Calculated properties

compound, symmetry, case, functional, remark, result
rhombohedral AlSiTe, R3̄m, -, r2SCAN, -, mean atomic volume 28.0 Å^3/atom
tetragonal Hf₂RuPdAs₂ (110), I4̄2d, -, r2SCAN, -, WF 3.95 eV
Li2FeAlO4, Pc, (100) surface, r²SCAN+U, may be polar, E_surf 1.63 J/m²
trigonal Ca₅Ta₄O₁₅, P321, -, HSE06, -, theoretical minimum direct band gap 5.28 eV
Rb12Zn17GeS24, C2, Li on Zn's site, "derived from HSE06, and from the study of a defect (r²SCAN, against HSE06's band edges, with one trapped carrier's self-interaction removed)", -, distance from the dopant's acceptor transition level to the nearer of the VBM and CBM 1.30 eV
triclinic RuGa₂Sb₆, P1̄, -, HSE06, -, theoretical band-gap energy 0.56 eV
HgZn3, P63/mmc, face: (0 0 1), r²SCAN+rVV10, with most of the surface rearranged, mean surface energy of the equilibrium morphology 0.63 J/m²; flatness of the Wulff construction 1.6; particle elongation (Gibbs–Wulff construction) 1; 5 nm particle formation energy 0.172 eV per atom; proportion of the equilibrium crystal habit covered by {0001} faces 31 %
Fe7Co, Im-3m, -, r2SCAN, -, theoretical density 8.09 g/cm3; decomposition energy ΔE_d (compound minus competing phases) 8 meV per atom; E_coh per atom 4.73 eV per atom; DOS at E_F 0.74 per eV per atom
orthorhombic ordered Zr₂.₈₇₅Ti₀.₁₂₅O₃N₂, Pmm2, -, r²SCANh, -, magnetic moment per atom 0.00 μB/atom
tetragonal Ca₇PtTa₁₆O₄₈, I4/mmm, -, r²SCANh, -, formation enthalpy -3.13 eV per atom
Hf8ON2, C2/m, -, r2SCAN, -, theoretical density 13.28 g/cm3; decomposition energy ΔE_d (compound minus competing phases) 31 meV per atom; E_coh per atom 7.02 eV per atom; DOS at E_F 0.43 per eV per atom
orthorhombic ordered Hg₀.₂₅Zn₀.₇₅O (010), Pmn2₁, -, r2SCAN, -, E_surf 0.80 J/m²